Simulation summary

Formula  Space group  System  Functional  Remark  Result
pseudomorphic Si<sub>0.75</sub>Ge<sub>0.25</sub>(001)-2×1 on the Si lattice (−1.0% strain), with co-adsorbed H on sites surrounding the reaction site  -  reaction SiHCl3(g) → SiHCl2* + Cl* (dissociative adsorption) at the two atoms of one dimer (bare Ge and bare Ge), 2.36 nm² cell  transition-state theory on HSE06-D3(BJ)//r2SCAN+rVV10  r2SCAN+rVV10 missed its lab check on barriers; one random arrangement of the alloy  log10 of the rate constant in s⁻¹ from the adsorbed state at 800 °C 9.9; log10 of the rate constant in s⁻¹ from the adsorbed state at 1000 °C 10.2
vapor-phase elimination of atomic H from IrH(CO)<sub>3</sub> to give Ir(CO)<sub>3</sub>  -  -  ωB97M-V//ωB97X-D3(BJ)  not checked against measurements  energy required to break the bond at T = 0 K 3.41 eV
antipolar orthorhombic (Pbca) ZrO2 with Si on 6.25% of the cation sites, with the dopants filling adjacent cation planes in turn, normal to the polar phase's c axis  -  stress-free, Zr30Si2O64 cell  HSE06 on r2SCAN+rVV10 geometries  not checked against measurements  ΔE<sub>HOMO</sub> relative to the polar Pca2_1 phase, aligned at the anions -0.29 eV; conduction band minimum relative to that of the polar Pca21 phase (aligned at the anions) -0.23 eV
amorphous InGaZnO4 (cooled at 3 K/ps)  -  Zn atom (neighbours O at 1.87, 1.89 and 1.97 Å; nearest metal Ga at 2.95 Å; 2.3 Å from the defect) at an O vacancy (charge +2; the missing O was bonded to 1 In, 1 Ga and 1 Zn; nearest metals Zn at 2.3 Å, Zn at 2.8 Å, Ga at 3.0 Å, Ga at 3.0 Å and In at 3.2 Å)  LAK ΔSCF on r2SCAN geometries  not checked against measurements; a learned potential made the glass; without the cell's charged background, about 0.2 eV higher per unit of positive charge  Zn 2p core-level shift (CLS) from the mean Zn binding energy in the pristine film 1.20 eV
tetragonal ZrO<sub>2</sub>:Sn (P42/nmc, Sn at 18.8% of cations)  -  stress-free, one quasi-random Zr26Sn6O64 cell  r2SCAN+rVV10  this method missed its lab check  E − E_Pca2_1 20.4 meV per formula unit
CHNH* dissociation to HCN* + H* at the (111) surface of molybdenum  -  -  rev-vdW-DF2  not checked against measurements  ΔE<sub>rxn</sub> (species adsorbed separately) -0.71 eV
wurtzite Al<sub>0.75</sub>Sc<sub>0.25</sub>N co-doped with Ca (8.33% of cation sites) and Hf (8.33% of cation sites)  -  stress-free, one quasi-random Al28Sc12Hf4Ca4N48 cell  PBEsol  not checked against measurements  lattice constant a 3.340 Å; cell parameter c 4.990 Å
the gas-phase reaction Ru(EtCp)2 + HF → Ru(EtCp)F + EtCpH  -  -  ωB97M(2)//PBE0-D3(BJ)  not checked against measurements  reaction enthalpy ΔH<sub>r</sub> at T = 298 K 276.3 kJ mol⁻¹
Cu<sub>2</sub>O(100) with 5.6×10¹⁴ cm⁻² bridging OH (copper native oxide model)  -  reaction O-H* + MoF6 → O-MoF5* + HF, 1.43 nm² cell  HSE06-D3(BJ)//r2SCAN+rVV10  not checked against measurements; its electronic state is in doubt  reaction energy to the adsorbed products, relative to the separated reactants -1.96 eV
gas-phase dissociative ionization e⁻ + BMe2(SiCl3) → BMe2⁺ + SiCl3 + 2 e⁻  -  -  CCSD(T)//ωB97X-D3(BJ)  not checked against measurements  thermodynamic threshold (T = 0 K) 9.94 eV
the gas-phase reaction Al(acac)Cl2 → Al(acac)Cl + Cl  -  acac: acetylacetonate  CCSD(T)//PBE0-D3(BJ)  not checked against measurements  reaction enthalpy Δ<sub>r</sub>H at T = 298 K 508.9 kJ mol⁻¹
gas-phase dissociative ionization e⁻ + AsH2(NMe2) → AsH2 + NMe2⁺ + 2 e⁻  -  -  CCSD(T)//ωB97X-D3(BJ)  not checked against measurements; a ground state's spin is unsure; the ion is taken intact, though it has a lower isomer  thermodynamic threshold (T = 0 K) 11.24 eV
gas-phase dissociative ionization e⁻ + Mn(EtCp) → Mn + EtCp⁺ + 2 e⁻  -  -  r2SCAN-D4//ωB97X-D3(BJ)  not checked against measurements; a ground state's spin is unsure  thermodynamic threshold (T = 0 K) 10.52 eV
amorphous Al2O3 on amorphous In3GaZn2O8  -  O atom (bonded to 3 Al at 1.74 to 1.79 Å; 2.3 Å from the defect's centre; 5.2 Å into the amorphous Al2O3 from the interface) at an O vacancy (charge 0; 4.2 Å into the amorphous Al2O3 from the interface) in a stack  PBEsol ΔSCF on HSE06 geometries  atoms' shifts narrowly missed their lab check; one small model of the interface  O 1s CLS vs. the same atom with the defect absent -0.12 eV; initial-state contribution to the O 1s core-level shift relative to the same atom without the defect 0.23 eV; final-state component of the O 1s CLS vs. the same atom in the defect-free cell -0.35 eV
H_i in a-Ga<sub>2</sub>O<sub>3</sub>  -  mean over samples  DD-PBE0 + transition-state theory with r2SCAN prefactors  a learned potential made the glass; the activation energy is too high, to judge by measurements  log10 D<sub>eff</sub> [cm²/s] (T = 100 °C, E<sub>F</sub> = CBM, trapping at q = -1) -33.9; log10 D<sub>eff</sub> [cm²/s] (T = 200 °C, E<sub>F</sub> = CBM, trapping at q = -1) -27.0; log10 D<sub>eff</sub> [cm²/s] (T = 300 °C, E<sub>F</sub> = CBM, trapping at q = -1) -22.4; log10 D<sub>eff</sub> [cm²/s] (T = 400 °C, E<sub>F</sub> = CBM, trapping at q = -1) -19.3
atomic Cl on H/Ge(111) with a single H bonded to each top Ge atom  -  coverage 0.80 per nm², reacted: HCl (with H from the surface, unbound)  HSE06-D3//r2SCAN+rVV10  not checked against measurements; other products may be lower  reaction energy for chemisorption from the gas, with reaction at the surface (negative = exothermic) -1.65 eV
monoclinic ZrO2  P21/c  W on Zr's site, net spin 0 μB at charge +2 and 1 μB at charge +1  HISS  the host also self-traps holes; such barriers missed their lab check, and real ones can be far lower  classical barrier for hole capture at charge state +1 (configuration-coordinate diagram) 1.58 eV; nonradiative hole capture barrier in the Marcus approximation, charge state +1 before capture 1.31 eV
gas-phase electron-impact dissociative ionization e + CH<sub>2</sub>CN → CH<sub>2</sub>C⁺ + N + 2e  -  parent molecule: cyanomethyl radical  CCSD(T)//ωB97X-D3(BJ)  not checked against measurements  thermodynamic threshold (T = 0 K) 17.61 eV
hcp Ru(10-10) roughened by a two-layer-high mound of about one monolayer of its own atoms  -  cut with its top layer 0.78 Å above the next, 92 Å² surface cell  PBEsol + Boltzmann transport  the same calculation in r2SCAN missed its lab check  surface diffuseness 1 − p (0 = fully specular) 0.853; direction-averaged (ρ − ρ<sub>bulk</sub>)·d per surface of a thick film 5.79 μΩ cm nm; Δρ·d per surface, thick-film limit, I ∥ [1-210] 7.95 μΩ cm nm; Δρ·d per surface, thick-film limit, I ∥ [0001] 3.63 μΩ cm nm
interstitial F in amorphous In-Zn oxide (In:Zn = 1:1)  -  at a site where it rests at charge -1 as a fluoride ion, with F bonded to Zn at 2.18 Å, In at 2.22 Å, In at 2.36 Å, In at 2.46 Å, Fermi level at the conduction band minimum, against ½F2  HISS  a learned potential made the glass; not checked against measurements; one site in one model  formation energy in charge state -1 -3.95 eV
the Ir adatom on fcc Ir(100)  -  ideal cut  PBEsol  the same calculation in r2SCAN missed its lab check  barrier height for migration 0.69 eV; activation energy of diffusion, formation plus migration 1.66 eV
gas-phase dissociative electron attachment e⁻ + AlMe2(OtBu) → AlMe2 + OtBu⁻  -  -  B2GP-PLYP-D3(BJ)//ωB97X-D3(BJ)  not checked against measurements  thermodynamic threshold (T = 0 K) 3.30 eV
the reaction HF* → F* + H* on Ni-terminated δ-Ni2Si(100) (axes b < a < c)  -  -  harmonic transition-state theory on optB88-vdW//rev-vdW-DF2  the same calculation in rev-vdW-DF2 missed its lab check on barriers  log10 of the forward rate constant in s⁻¹ at 200 °C 7.8; log10 of the forward rate constant in s⁻¹ at 300 °C 8.5; log10 of the forward rate constant in s⁻¹ at 400 °C 9.0; log10(k<sub>rev</sub>/s⁻¹) at 300 °C, per site at unit coverages 1.4; log10 of the reactive sticking coefficient at 300 °C -3.3
adsorbed SiF<sub>3</sub>CH<sub>3</sub> on Si-terminated Mo<sub>3</sub>Si(110)  -  -  r2SCAN+rVV10//rev-vdW-DF2  the same calculation in rev-vdW-DF2 missed its lab check  adsorption energy, with more negative values meaning stronger binding -0.38 eV; formation energy referenced to gas-phase CH<sub>4</sub>, SiH<sub>4</sub>, HF and H<sub>2</sub> -4.50 eV